Calculated properties

[DD-r2SCAN] monoclinic HfO₂, point defect Se(O), O site in a shell of 3 Hf, mean radius 2.08 Å, charge states +1 and 0 with net moments of 1 μB and 0 μB respectively (remark: it has rearranged away from the named sites; one charge is never the lowest (negative U)): generalized coordinate change ΔQ, charge states +1/0 = 3.27 amu^½ Å, ΔR_max between charge states +1 and 0 = 0.26 Å
[HSE06 hybrid DFT] alpha-Al2O3 in R-3c, interstitial O, net spin 1 μB at charge +1 and 0 μB at charge 0: generalized coordinate change ΔQ, charge states +1/0 = 3.89 amu^½ Å, ΔR_max between charge states +1 and 0 = 0.54 Å
[r2SCAN meta-GGA] alpha-quartz SiO2 in P3221, interstitial Ir, net spin 0 μB at charge -1 and 1 μB at charge -2, in a metastable form at charge -2 (remark: one charge would lose its carrier to a band): generalized coordinate change ΔQ, charge states -1/-2 = 11.10 amu^½ Å, ΔR_max between charge states -1 and -2 = 0.86 Å
[HISS] beta-Si₃N₄, point defect Ir(Si), μ_tot(q = 0) = 1 μB, μ_tot(q = -1) = 2 μB (remark: the spin is unsure): generalized coordinate change ΔQ, charge states 0/-1 = 1.41 amu^½ Å, ΔR_max between charge states 0 and -1 = 0.13 Å